Simulation summary

[HSE06 hybrid DFT] tetragonal ordered Mg0.5Zn0.5Se (P-4m2), Fe(i) defect, atomically ordered alloy (remark: a lower state may be missing; this method missed its lab check on levels): ZPL energy for electron capture by the +2 charge state = 1.55 eV, reorganisation energy λ for electron capture by a centre of charge +2 = 0.37 eV, Eem (radiative e⁻ capture, initial charge +2) = 1.19 eV, emission bandwidth at 300 K for electron capture by a center of charge +2 = 0.34 eV
[RPBE//r2SCAN+rVV10] (100) ScF3 at the fivefold site, ligand transfer F* + Hacac → acac* + HF, which hands acac to a top Sc atom (originally bonded to 5 F), 1.62 nm² slab cell (remark: r2SCAN+rVV10 missed its lab check on barriers; a higher saddle may lie on the way; a lower path may exist; a more strongly bound state lies off this path): overall energy barrier, desorption included (largest energy rise from any state to any later state) = 1.40 eV
[r2SCAN on r2SCAN+rVV10 geometries] Cl/Si(100)-(2×1) (1 ML, one Cl per dimer atom), O atom (in C4H12O4Ti; bonded to C and Ti; O-C 1.40 Å, O-Ti 1.77 Å) of reacted Ti(OMe)4 (turned into C4H12ClO4Ti (with Cl from the slab, on Si)), adsorbed at an areal density of 0.85/nm² (remark: other products may be lower): Bader charge on O in the ground state = -1.12 e, atoms-in-molecules (AIM) charge on O with the core vacancy present and its charge counted = -0.68 e, number of electrons gained by the adsorbate on core-hole formation from Bader analysis, which overestimates the charge transfer = 0.20
[PW6B95-D3(BJ)//ωB97X-D3(BJ)] SiF4 + SiH2I2 → SiF3I + SiH2FI (gas-phase ligand exchange) (remark: not checked against measurements): 298 K reaction enthalpy = 27.2 kJ mol⁻¹
[rev-vdW-DF2] the reaction Ni(acac)2(g) + 1/2 (CH3)3CNH2(g) → Ni(s) + 2 Hacac(g) + 3/4 C2H4(g) + 1/2 HCN(g), Hacac: acetylacetone (enol), acac: acetylacetonate (remark: this method missed its lab check, putting depositions too far uphill): electronic energy of reaction = 1.52 eV, Gibbs free energy of reaction at 200 °C and 1 bar partial pressure of each gas = -0.14 eV, Gibbs free energy of reaction at 300 °C and 1 bar partial pressure of each gas = -0.45 eV, Gibbs free energy of reaction at 400 °C and 1 bar partial pressure of each gas = -0.75 eV
[rev-vdW-DF2//r2SCAN+rVV10] hydroxylated monoclinic HfO2(-111), with 2.3 terminal OH and 2.3 bridging OH per nm², reaction OH* + EtOH → OEt* + H2O (surface group's replacement), 1.31 nm² cell (remark: not checked against measurements; the barrier may be largely the molecule's release from another site; the saddle covers only part of the step): E(TS) − E(adsorbed reactants) = 0.37 eV, TS energy relative to isolated reactants = -0.98 eV, reverse barrier from the adsorbed products = 0.08 eV, overall activation energy (maximum energy increase from any state to any later state, including desorption) = 1.29 eV
[LAK on r2SCAN geometries] amorphous phase of In-Ga-Zn-O with 2:1:2 cation stoichiometry, Zn atom (bonded to 4 O; 2.83 Å from the defect) at an O vacancy holding one H (charge +1; as H on metal; the missing O was bonded to 2 In and 1 Zn; nearest metals In at 2.1 Å, Zn at 2.5 Å, Zn at 2.6 Å, In at 2.7 Å and Zn at 3.2 Å) (remark: such values missed their lab check; a learned potential made the glass): nuclear quadrupole coupling constant C_Q of ⁶⁷Zn = -23.5 MHz
[rev-vdW-DF2] bare W(110), ordered monolayer of the carboxylic acid C8H8O2 (R-COOH → RCOO* + ½ H2, R = benzyl), 4.04 molecules per nm², 2 per cell (remark: this kind of calculation missed its lab check; such tilts were far too large): average tail tilt angle from the surface normal = 65.5 degrees
[r2SCAN+rVV10] H/Ge(001)-(2×1), H-covered everywhere but the reaction site, reaction Ga(C2H5)3(g) → Ga(C2H5)2* + C2H5* (dissociative adsorption) at the two atoms of one dimer (bare Ge and bare Ge), in-plane supercell area 2.56 nm² (remark: this method missed its lab check on barriers): surface reaction barrier from the adsorbed reactant, E_act = 0.46 eV, ETS relative to separated reactants = -0.56 eV, reverse reaction barrier = 1.94 eV, overall reaction barrier, maximum energy rise from any state to a subsequent state = 0.46 eV
[PBEsol ΔSCF on r2SCAN+rVV10 geometries] bare cubic TaN(100), distorted, C atom (bonded to 3 H and C; one of 4 alike) of intact adsorbed SiH2(NEt2)2, coverage 0.65 per nm² (remark: its lab check passed, but had no case like this; the thin slab distorts; the surface is metastable, as it has a lower form; the slab is probably too thin, so it may be 0.4 eV off; the hole is probably overscreened in this small cell): C 1s core-level binding energy (CLBE, Fermi-level reference, aligned to one measured peak) = 286.26 eV
[r2SCAN meta-GGA] amorphous Ga-Zn mixed oxide with a molar Ga-to-Zn ratio of 1:2, Zn atom (bonded to 4 O; 3.36 Å from the defect) at an O vacancy holding one H (charge +1; as H on metal; the missing O was bonded to 1 Ga and 2 Zn; nearest metals Ga at 1.7 Å, Zn at 2.0 Å, Zn at 2.1 Å, Ga at 3.0 Å and Zn at 3.4 Å) (remark: not checked against measurements; a learned potential made the glass; without the cell's charged background, about 0.2 eV higher per unit of positive charge; with the core hole its sign may differ): Zn 1s binding energy shift without final-state effects, relative to the Zn average in the defect-free film = 0.10 eV, Zn 1s binding energy shift in the initial-state approximation, relative to the same atom without the defect = 0.02 eV
[PBEsol on HSE06 geometries] rutile GeO2 (P4_2/mnm), As(Ge)-As(Ge) pair, charge +1, spin 1/2, about C2v symmetry, nucleus: As with 6 O at 1.81 to 1.87 Å, part of the defect, 2.95 Å from the atom with the most spin (remark: this charge is never the stable one; the isotropic part lacks core polarization; in a test radical the isotropic part was over 25% off the all-electron value): ⁷⁵As isotropic hyperfine coupling constant a_iso = 551 MHz, b(⁷⁵As) (anisotropic hf term, A∥ = a + 2b) = 0.49 MHz
[r2SCAN + harmonic transition-state theory] hexagonal NbN (P-6m2), migration of the carbon interstitial, C on the N site with that atom kicked out in the ground state, along the fastest diffusion direction, in the (001) plane (remark: not checked against measurements; most of the impurity would be trapped at vacancies, so a measured diffusivity would be lower): log₁₀[D(100 °C)/(m² s⁻¹)] = -35.2, log₁₀[D(400 °C)/(m² s⁻¹)] = -22.3, log₁₀[D(800 °C)/(m² s⁻¹)] = -16.3, diffusion Ea (local Arrhenius slope, 400 °C) = 2.14 eV, log₁₀[D₀/(m² s⁻¹)] at 400 °C = -6.3
[HSE06 hybrid DFT] interstitial H in amorphous Ga-Zn oxide (Ga:Zn = 1:5) (remark: a learned potential made the glass; not checked against measurements; the RPA puts such levels lower in energy): sample-to-sample standard deviation of the transition level ε(+1/-1) between the lowest-energy sites of the respective charge states, with only the hydride counted at q = -1 = 0.14 eV
[r2SCAN ΔSCF on r2SCAN+rVV10 geometries] clean (110)-oriented GaAs surface, F atom (in FN; bonded to N) of reacted NF3 (split into FN (on As and Ga) and 2 × F (on Ga)), adsorbed at an areal density of 0.74/nm² (remark: its lab check passed, but had no case like this; other products may be lower; less sure, as electrons probably drifted into a level that the hole pulls down): F 1s BE (vs. E_vac of the adsorbate-free surface, one-point calibration to experiment) = 690.01 eV
[HSE06 hybrid DFT] Al substituting for Si close to the interface of SiO2 with the polar 4H-SiC surfaces, 1.3 Å into the amorphous SiO2 from interface 2, the C face, (000-1), of 4H-SiC against SiO2, at a site bonded to 1 C + 3 O (remark: one site in one model): total spin moment in charge state +1 = 0.00 μB, length of the shortest bond formed by the Al atom, with O, charge state +1 = 1.634 Å, net atomic charge on the Al atom from IAO population analysis, charge state +1 = 1.48 e
[r2SCAN + T-matrix and Boltzmann transport] cubic MgO (Fm-3m), Al(i) defect, defect charge +1, carrier-phonon scattering not included (remark: this method missed its lab check on dopants that give free carriers; the defect's scattering is probably a little low): κL at 300 K with 1 × 10¹⁷ defects/cm³ = 53.7 W/m·K, lattice component of the thermal conductivity at 300 K with 1 × 10¹⁸ defects per cm³ = 53.1 W/m·K, kL (300 K, defect conc. 1e19 cm⁻³) = 48.4 W/m·K, lattice thermal conductivity at 300 K for a defect concentration of 1 × 10²⁰ cm⁻³ = 30.0 W/m·K, 300 K lattice thermal conductivity at a defect density of 1E21 cm-3 = 11.6 W/m·K
[r2SCAN on PBEsol geometries] cubic Ag (Fm-3m), Re solute substituting for Ag at the edge dislocation with Burgers vector 1/2⟨110⟩, 1/2⟨110⟩(111) slip system, dislocation line along ⟨112⟩, one defect every 9.9 Å along the dislocation (remark: this method missed its lab check; only the best place tried, as it's hardly bound or is repelled): dislocation binding energy Eb (Eb > 0 means attraction) = -0.03 eV
[transition-state theory on r2SCAN+rVV10] porous methylated silica glass (SiCOH) containing two CH3 groups per three Si (modeled by Si27C18O45H54), reaction Si-O + H2S → Si-SH + H-O of one molecule with one Si-O bond, attack at Si bearing 3 O and 1 C, leaving O attached to 2 Si with a bond angle of 151°, at one 1.63 Å bond selected for a low-energy product (remark: not checked against measurements; the glass is a bond-switching model; rough, as the saddle's unstable mode wasn't resolved; no tunnelling or back reaction): log10(A/s⁻¹) at 900 °C (ZPE term included in A) = 10.6
[DD-PBE0 on HSE06 geometries] wurtzite GaN (P63mc), Li on Ga's site next to O on N's site, charge 0, spin 1/2, about Cs symmetry, nucleus: Ga with 4 N at 1.92 to 1.96 Å, 1.94 Å from the atom with the most spin, mean of 2 alike: nuclear quadrupole coupling constant (NQCC) of gallium-69 = 15.3 MHz, local spin population from Voronoi analysis = -0.006 electrons
[rev-vdW-DF2//r2SCAN+rVV10] bare Al(111), reaction Ti(NMe2)4 → Ti(NMe2)3* + NMe2* (dissociative adsorption), 1.10 nm² cell (remark: r2SCAN+rVV10 missed its lab check on barriers; a higher saddle may lie on the way; a lower path may exist; crowded by its periodic images; the saddle covers only part of the step; the saddle may be that of another motion): surface reaction barrier from the adsorbed reactant, E_act = 0.40 eV, ETS relative to separated reactants = -0.91 eV, reverse reaction barrier = 0.22 eV, overall reaction barrier, maximum energy rise from any state to a subsequent state = 0.40 eV
[r2SCAN with HSE06 band edges] Al2MgO4 spinel, Ru(Al) defect, each chemical potential set to the energy per atom of the pure element (remark: not checked against measurements): defect formation energy at mid-gap = 6.51 eV, q minimizing the formation energy E_f(q) at EF = Eg/2 above the VBM = 0.00 e
[HSE06 hybrid DFT] cubic BN (F-43m), V(N)-Si(B) pair, charge -1, spin 1/2, about C1 symmetry, nucleus: Si with 3 N at 1.89 to 1.97 Å and 3 B at 2.00 to 2.14 Å, part of the defect, 2.14 Å from the atom with the most spin (remark: the isotropic part lacks core polarization): ²⁹Si isotropic hyperfine coupling constant = 43.7 MHz, axial spin-dipolar term b of the ²⁹Si A-tensor (A∥ = a_iso + 2b) = -30.5 MHz
[ωB97M-V/C-PCM//B3LYP-D4] the aqueous cleavage of the Si-N bond of SiF2-NH in the ring SiF2NH(SiH2NH)3 (a cluster model of silicon nitride) by water (helped by H3PO4), 3 further explicit waters, etchant at 1 mol/L, associative path (remark: this method missed its lab check): ΔG(INT3, adduct) vs. separated reactants at 25 °C = 24.3 kJ mol⁻¹, ΔG(isolated reactants → H-transfer TS4) at 25 °C = 33.9 kJ mol⁻¹, ΔG for forming the fourth intermediate, an adduct, from the isolated reactants at 25 °C = -7.5 kJ mol⁻¹, ΔG for forming the fifth intermediate, an adduct, from the separate reactants at 25 °C = -39.9 kJ mol⁻¹, G(Int6, adduct) − G(separated reactants) at 25 °C = 21.3 kJ mol⁻¹, TS7 Gibbs energy relative to the reactant asymptote, Si-O bond rupture, 25 °C = 53.1 kJ mol⁻¹